1. gas-phase reaction MoBr3⁻ → MoBr2⁻ + Br: ωB97M-V//ωB97X-D3(BJ) (remark: not checked against measurements) dissociation energy at 0 K 3.38 eV
2. gas-phase reaction CoCp(CO)(NCMe) → CoCp(NCMe) + CO, NCMe: acetonitrile: a collision-limit estimate on ωB97M-V//PBE0-D3(BJ) (remark: not checked against measurements; unsure, as CCSD(T) disagrees; a ground state's spin is unsure) log10 of an upper bound on the high-pressure rate constant in s⁻¹ (200 °C) 8.9, log10 of an upper bound on the high-pressure rate constant in s⁻¹ (300 °C) 10.6, log10 of an upper bound on the high-pressure rate constant in s⁻¹ (400 °C) 11.8
3. the transition state of the gas-phase reaction CoCp(CO)2 + Si(OH)(NH2)3 → Co(OSi(NH2)3)(CO)2 + CpH, triplet path; second reactant: a molecular model of a silanol on nitride; surface modeled: silicon nitride: ωB97X-D3(BJ) (remark: another of the model's groups binds in the highest saddle, which may lie too low) magnitude of the imaginary frequency 1147 cm-1, Co-N distance (additional bond between the two reactants) 2.27 Å, Co-N Mayer bond order (additional bond between the two reactants) 0.29, total Hirshfeld charge on the first reactant's atoms 0.00 e, net spin population on the first reactant's atoms 1.90
4. amorphous SiO2 with 4.1 OH per nm², reaction [C4H10O3P]* + Ru(chd)(CO)3 → [C4H10O3P]Ru(chd)(CO)2* + CO (Ru(chd)(CO)3 = tricarbonyl(1,3-cyclohexadiene)ruthenium) at a full inhibitor layer of butylphosphonic acid (bound by BuPO3H2 + OH* → PC4H10O3* + H2O; 3.4 per nm²), 1.45 nm² cell, gas at 10 Pa: transition-state theory on r2SCAN+rVV10 (remark: not checked against measurements; one patch of a glass that a learned potential made; the slab has a lower form; with estimated vibrations) Arrhenius activation energy of desorption of the gaseous product (250 °C) 0.20 eV, log10 of the prefactor of desorption of the gaseous product in s⁻¹ (250 °C) 13.5, log10 of the rate constant of desorption of the gaseous product in s⁻¹ (250 °C) 11.5
5. gas-phase insertion reaction of GeH2 with GeH4 giving GeH3GeH3: ωB97X-D3(BJ) Ge-H distance (broken bond, in the product) 3.27 Å, Ge-H Mayer bond order (broken bond, in the product) 0.00, Ge-Ge distance (new bond in the product) 2.40 Å, Ge-Ge Mayer bond order (new bond in the product) 0.97, Ge-H distance (new bond in the product) 1.54 Å, Ge-H Mayer bond order (new bond in the product) 0.96
6. reduced-density amorphous InGaZnO4 (ρ = 5.53 g cm⁻³), O atom (bonded to 2 Ga and 1 Zn; 2.85 Å from the defect) at an O vacancy holding one H (charge +1; as H on metal; the missing O was bonded to 1 In, 2 Ga and 1 Zn; nearest metals Ga at 1.7 Å, In at 2.5 Å, Ga at 2.6 Å, Zn at 2.7 Å and Ga at 3.4 Å): HSE06 on r2SCAN geometries (remark: such values missed their lab check; a learned potential made the glass) quadrupole coupling C_Q of ¹⁷O 5.41 MHz
7. missing N atom near the SiO2-on-Si3N4 interface, 3.1 Å from interface 1 in a-Si3N4, coordinated by 3 Si: r²SCAN (remark: one site in one model; a nearby site is lower; a lower state of another sort isn't counted; not converged with the cell's size; the same calculation in HSE06 missed its lab check) effective correlation energy U (charge -2) -1.22 eV, effective correlation energy U (charge -3) 1.30 eV
8. La-doped monoclinic ZrO2 (P21/c) with La on 12.5% of cation sites and charge-compensating vacancies on 3.12% of O sites, lattice-matched to the polar phase's (001) plane under +2% biaxial strain, own minimum-energy orientation, cation disorder from a single Zr28La4O62 SQS: GGA-PBEsol (remark: not checked against measurements) shortest edge of the pseudocubic cell 5.219 Å, middle edge of the pseudocubic cell 5.230 Å, longest edge of the pseudocubic cell 5.362 Å
9. antipolar orthorhombic (Pbca) Hf0.5Zr0.5O2 with Gd on 6.25% of the cation sites and compensating vacancies on 1.56% of the O sites, clamped to the polar phase's (111) plane at +3% biaxial strain, in its own lowest orientation, one quasi-random Hf15Zr15Gd2O63 cell: r2SCAN+rVV10 effective coordination number of O 3.3, mean bond length of O 2.157 Å
10. amorphous Al2O3 with 7.2 OH per nm², reaction [C8H17S]* + MoCl5 → Cl* + [C8H17S]MoCl4 at a full inhibitor layer of 1-octanethiol (bound by OctSH + OH* → C8H17S* + H2O; 4.5 per nm²), 1.11 nm² cell, gas at 10 Pa: transition-state theory on optB88-vdW//r2SCAN+rVV10 (remark: not checked against measurements; from a constrained structure, not a true saddle; one patch of a glass that a learned potential made; the separated products may be too high; the slab has a lower form; the top may be a constrained point on the way into the layer; with estimated vibrations) log10 of the net rate per site in s⁻¹, ignoring competing reactions (250 °C) -2.7, log10 of the net rate per site in s⁻¹, ignoring competing reactions (400 °C) -2.3, log10 of the net rate per site in s⁻¹, ignoring competing reactions (550 °C) -1.9
11. gas-phase dissociation Hf(NMe2)3 → Hf(NMe2)2 + NMe2: r2SCAN-D4//ωB97X-D3(BJ) (remark: not checked against measurements) bond dissociation energy at 0 K 3.92 eV
12. the aqueous cleavage of the Ti-O bond of Ti(OH)3-OSi(OH)3 (a cluster model of a silicate of Ti) by HF2⁻, 3 further explicit waters, etchant at 1 mol/L, a path on which the metal first binds the new group: ωB97M-V/SMD//B3LYP-D4 (remark: this method missed its lab check; the metal has fewer neighbors than in many solids, so may react far more easily than its film; the metal may hold too few waters; ωB97M-V's barriers on metals are below measured ones; forms with a further bridge, which can be much lower, were left out) gas-phase electronic part of the Gibbs energy barrier at 25 °C 77.0 kJ/mol, continuum solvation part of the Gibbs energy barrier at 25 °C -13.3 kJ/mol, zero-point part of the Gibbs energy barrier at 25 °C -12.2 kJ/mol, thermal enthalpy part of the Gibbs energy barrier at 25 °C -4.1 kJ/mol, entropic (-TΔS) part of the Gibbs energy barrier at 25 °C 8.1 kJ/mol
13. gas-phase reaction CH3N(CH3)CHCH2 → CH3NCHCH2 + CH3: a collision-limit estimate on ωB97M(2)//PBE0-D3(BJ) with Lindemann falloff (remark: not checked against measurements) log10 of an upper bound on the rate constant in s⁻¹ (300 °C, in 100 Pa of N2) -8.2
14. a regular O atom near the interface of amorphous HfO2 on amorphous InGaZnO4, 2.8 Å into the amorphous InGaZnO4 from interface 2, total charge +1, reaction: O-H → H on another O, sought towards the channel's middle: HISS (remark: one path at one site in one model; not checked against measurements) forward barrier 0.56 eV, reverse barrier 0.23 eV, reaction energy (final less initial state) 0.33 eV
15. surface reaction NH2_ads → NH_ads + H_ads on single-crystal W(110): optB88-vdW//rev-vdW-DF2 (remark: not checked against measurements) reaction energy (each species adsorbed separately) -0.92 eV
16. amorphous oxide with a metal composition of In:Ga:Zn = 3:1:2, In atom (with a share of the trapped electrons; neighbours O at 2.09, 2.23 and 2.27 Å; nearest metal In at 2.90 Å; 3.72 Å from the defect) at interstitial H (charge -1; as a hydroxyl; nearest metals Zn at 2.3 Å, Ga at 2.4 Å, Zn at 2.7 Å, In at 2.8 Å and Ga at 2.8 Å): LAK on r2SCAN geometries (remark: such values missed their lab check, which had only other elements; a learned potential made the glass; it may ionize in a larger cell; metals trap two of the electrons, and in HSE06 such forms are almost never as stable as charge +1; includes a lasting rearrangement of the glass) quadrupole coupling C_Q of ¹¹⁵In -287 MHz, field-gradient asymmetry η 0.45